Calculated properties

At the rVV10 level, NbTaO (#99) shows an energy of formation of -1.2 eV per atom.

At the SCAN+rVV10 level, Hf2OF5 (#71) (remark: doubtful: it includes the strain energy of another functional's geometry) shows an energy of formation of -3.8 eV per atom.

According to MACE-MPA-0 (machine-learned potential), Rh2CuAl (P2/m) has an energy of formation of -0.4 eV per atom.

According to WC, Cs2NaRhF6 (Fm-3m) has an energy of formation of -2.6 eV per atom.

According to PBEsol, Au2Cs4AsP (#38) has an energy of formation of -0.5 eV per atom.

At the r²SCAN level, Zr3MgC (#221) shows an energy of formation of -0.4 eV per atom.

According to PET-MAD-S 1.6 (machine-learned potential), Ge2SnC2 (#46) has an energy of formation of 0.7 eV per atom.

At the TPSS level, C14H18Ag2Cl4N2 (#12) (remark: doubtful: it includes the strain energy of another functional's geometry) shows an energy of formation of -0.2 eV per atom.

According to HSE06, PdNi3 (C2/m) (spins ferromagnetic) (remark: doubtful: it includes the strain energy of another functional's geometry) has an energy of formation of -0.2 eV per atom.

At the PET-OMat-S (machine-learned potential) level, PbInPt (#129) shows an energy of formation of -0.3 eV per atom.

At the r2SCAN+SOC level, Ca2Ir4InGe3 (P-4m2) (remark: doubtful: it includes the strain energy of another functional's geometry) shows an energy of formation of -0.6 eV per atom.

At the PBEsol level, HgSn2Pb3Te6 (#12) shows an energy of formation of -0.3 eV per atom.

According to AM05, CdScCsCl6 (#149) (remark: doubtful: it includes the strain energy of another functional's geometry) has an energy of formation of -1.9 eV per atom.

According to SevenNet-l3i5 (machine-learned potential), Y2SbO2 (#139) has an energy of formation of -2.7 eV per atom.

At the rev-vdW-DF2 level, RhPt3Nb4 (#47) (remark: doubtful: it includes the strain energy of another functional's geometry) shows an energy of formation of -0.6 eV per atom.

According to PET-OMat-S (machine-learned potential), Ni7Pt3 (#38) has an energy of formation of -0.1 eV per atom. When Pt0.3Ni0.7 (alloy, Fm-3m) is measured, the formation enthalpy is -7.811 kJ/mol, or -0.08096 eV/atom (298 K, solid solution, from solid Pt and Ni).